DFT results

With a dielectric-dependent hybrid + SOC, we obtain for β-(Al$_{x}$Ga$_{1-x}$)$_{2}$O$_{3}$ (x = 0.625)/β-Al$_{x}$In$_{1-x}$GaO$_{3}$ (x = 0.5), pseudomorphic on β-Ga$_{2}$O$_{3}$(010) an electron barrier from the first layer into the second of -1.38 eV, a calculated first layer's gap of 6.37 eV and a calculated second layer's gap of 4.69 eV.
With a dielectric-dependent hybrid + SOC, we obtain for KTaO$_{3}$/YScO$_{3}$, pseudomorphic on KTaO$_{3}$(001) (remark: this method failed a lab check: barrier for electrons) an electron barrier from the first layer into the second of 2.80 eV.
Calculations on Si0.6875Ge0.3125/Si0.15625Ge0.84375 on Si(001) with HSE06 + SOC yield an electron barrier from the first layer into the second of 0.212 eV, a hole barrier from the first layer into the second of -0.556 eV, a calculated first layer's gap of 0.896 eV and a calculated second layer's gap of 0.552 eV.
Calculations on In$_{0.25}$Ga$_{0.75}$As$_{0.25}$Sb$_{0.75}$/In$_{0.0625}$Al$_{0.5625}$Ga$_{0.375}$As$_{0.5}$Sb$_{0.5}$, pseudomorphic on GaSb(001) with HSE06 + SOC yield an electron barrier from the first layer into the second of 0.404 eV, a hole barrier from the first layer into the second of 0.338 eV, a calculated first layer's gap of 0.323 eV and a calculated second layer's gap of 1.06 eV.
Calculations on BaSn$_{x}$Ti$_{1-x}$O$_{3}$ (x = 0.25)/BaSnO$_{3}$, pseudomorphic on SrHfO$_{3}$(001) with a dielectric-dependent hybrid + SOC (remark: this method failed a lab check: barrier for electrons) yield an electron barrier from the first layer into the second of -0.676 eV.
Calculations on GaAs/In0.125Ga0.875As0.625P0.375 on GaAs(001) with HSE06 + SOC yield an electron barrier from the first layer into the second of 0.0616 eV, a hole barrier from the first layer into the second of 0.120 eV, a calculated first layer's gap of 1.30 eV and a calculated second layer's gap of 1.49 eV.
Calculations on SrSnO$_{3}$/Na$_{0.5}$Ag$_{0.5}$Nb$_{0.25}$Sb$_{0.75}$O$_{3}$, pseudomorphic on AgTaO$_{3}$(001) with a dielectric-dependent hybrid + SOC (remark: this method failed a lab check: barrier for electrons) yield an electron barrier from the first layer into the second of -0.934 eV.
With HSE06 + SOC, we obtain for GaSb/Al0.5Ga0.5Sb on In0.1875Ga0.8125Sb(001) an electron barrier from the first layer into the second of 0.458 eV, a hole barrier from the first layer into the second of 0.255 eV, a calculated first layer's gap of 0.417 eV and a calculated second layer's gap of 1.13 eV.
With HSE06 + SOC, we obtain for Al$_{x}$Ga$_{1-x}$As (x = 0.9375)/GaAs$_{1-x}$P$_{x}$ (x = 0.125), pseudomorphic on GaAs(001) an electron barrier from the first layer into the second of -0.0533 eV, a hole barrier from the first layer into the second of -0.514 eV, a calculated first layer's gap of 1.97 eV and a calculated second layer's gap of 1.40 eV.
With HSE06 + SOC, we obtain for Al$_{x}$Ga$_{1-x}$As (x = 0.125)/In$_{x}$Al$_{1-x}$P (x = 0.3125), pseudomorphic on GaAs(001) an electron barrier from the first layer into the second of -0.0789 eV, a hole barrier from the first layer into the second of 0.726 eV, a calculated first layer's gap of 1.44 eV and a calculated second layer's gap of 2.09 eV.
With HSE06 + SOC, we obtain for Al$_{x}$Ga$_{1-x}$Sb (x = 0.875)/In$_{0.875}$Ga$_{0.125}$As$_{0.875}$Sb$_{0.125}$, pseudomorphic on GaSb(001) an electron barrier from the first layer into the second of -1.35 eV, a hole barrier from the first layer into the second of 0.0990 eV, a calculated first layer's gap of 1.39 eV and a calculated second layer's gap of 0.143 eV.
With HSE06 + SOC, we obtain for Si$_{1-x}$Ge$_{x}$ (x = 0.46875)/Si$_{1-x}$Ge$_{x}$ (x = 0.65625), pseudomorphic on Ge(001) an electron barrier from the first layer into the second of 0.193 eV, a hole barrier from the first layer into the second of -0.102 eV, a calculated first layer's gap of 0.646 eV and a calculated second layer's gap of 0.737 eV.
With HSE06 + SOC, we obtain for AlN/Al$_{x}$Ga$_{1-x}$N (x = 0.125), pseudomorphic on Al$_{0.125}$Ga$_{0.875}$N(0001) an electron barrier from the first layer into the second of -1.22 eV, a calculated first layer's gap of 5.15 eV and a calculated second layer's gap of 3.49 eV.
Calculations on Ca$_{x}$Pb$_{1-x}$HfO$_{3}$ (x = 0.5)/BaSnO$_{3}$, pseudomorphic on BaSnO$_{3}$(001) with a dielectric-dependent hybrid + SOC (remark: this method failed a lab check: barrier for electrons) yield an electron barrier from the first layer into the second of -2.80 eV.
With HSE06 + SOC, we obtain for AlAs$_{1-x}$P$_{x}$ (x = 0.125)/In$_{x}$Ga$_{1-x}$P (x = 0.5), pseudomorphic on AlAs(001) an electron barrier from the first layer into the second of 0.0973 eV, a hole barrier from the first layer into the second of -0.123 eV, a calculated first layer's gap of 1.95 eV and a calculated second layer's gap of 1.93 eV.
With HSE06 + SOC, we obtain for Zn$_{x}$Cd$_{1-x}$Te (x = 0.3125)/Zn$_{0.3125}$Cd$_{0.5}$Mg$_{0.1875}$Se$_{0.3125}$Te$_{0.6875}$, pseudomorphic on Zn$_{0.375}$Cd$_{0.625}$Te(001) an electron barrier from the first layer into the second of -0.141 eV, a hole barrier from the first layer into the second of 0.210 eV, a calculated first layer's gap of 1.40 eV and a calculated second layer's gap of 1.47 eV.
With HSE06 + SOC, we obtain for Zn$_{x}$Cd$_{1-x}$Se (x = 0.4375)/Hg$_{0.4375}$Cd$_{0.25}$Mg$_{0.3125}$S$_{0.875}$Se$_{0.125}$, pseudomorphic on Zn$_{0.5}$Cd$_{0.5}$Se(001) an electron barrier from the first layer into the second of -0.362 eV, a hole barrier from the first layer into the second of 0.378 eV, a calculated first layer's gap of 1.68 eV and a calculated second layer's gap of 1.70 eV.
With HSE06 + SOC, we obtain for Zn$_{x}$Cd$_{1-x}$Se (x = 0.3125)/Cd$_{x}$Mg$_{1-x}$Se (x = 0.3125), pseudomorphic on Zn$_{0.25}$Cd$_{0.75}$Se(001) an electron barrier from the first layer into the second of 0.628 eV, a hole barrier from the first layer into the second of 0.517 eV, a calculated first layer's gap of 1.56 eV and a calculated second layer's gap of 2.70 eV.
Calculations on InP/Hg0.125Mg0.875S0.6875Te0.3125 on InP(110) with HSE06 + SOC (remark: this method failed a lab check: barrier for electrons) yield an electron barrier from the first layer into the second of 0.460 eV.
With HSE06 + SOC, we obtain for GaAs$_{1-x}$Sb$_{x}$ (x = 0.625)/GaSb, pseudomorphic on GaSb(110) an electron barrier from the first layer into the second of 0.557 eV, a hole barrier from the first layer into the second of -0.0959 eV, a calculated first layer's gap of 0.133 eV and a calculated second layer's gap of 0.593 eV.
With HSE06 + SOC, we obtain for AlAs0.6875P0.3125/AlAs0.0625P0.9375 on GaAs(001) an electron barrier from the first layer into the second of -0.269 eV, a hole barrier from the first layer into the second of 0.210 eV, a calculated first layer's gap of 1.93 eV and a calculated second layer's gap of 1.87 eV.
With a dielectric-dependent hybrid + SOC, we obtain for β-Al0.75Ga1.25O3/β-AlGaO3 on β-Al1.5Ga0.5O3(001) an electron barrier from the first layer into the second of 0.292 eV, a calculated first layer's gap of 6.11 eV and a calculated second layer's gap of 6.47 eV.
With HSE06 + SOC, we obtain for In$_{x}$Ga$_{1-x}$P (x = 0.5)/In$_{0.5}$Al$_{0.125}$Ga$_{0.375}$As$_{0.625}$P$_{0.375}$, pseudomorphic on GaAs(001) an electron barrier from the first layer into the second of -0.232 eV, a hole barrier from the first layer into the second of -0.373 eV, a calculated first layer's gap of 1.94 eV and a calculated second layer's gap of 1.34 eV.
Calculations on Ge$_{1-x}$Sn$_{x}$ (x = 0.125)/Si$_{0.625}$Ge$_{0.28125}$Sn$_{0.09375}$, pseudomorphic on Ge(001) with HSE06 + SOC yield an electron barrier from the first layer into the second of -0.247 eV, a hole barrier from the first layer into the second of 0.595 eV and a calculated second layer's gap of 0.731 eV.